Simulation summary

Rb3KCa2Pb2 intermetallic (Pm, #6)
functional: DFT-r2SCAN
minimum first-shell coordination distance d$_{min}$ of Rb: 3.937 Å
distance from Rb to its farthest first-shell neighbor: 4.783 Å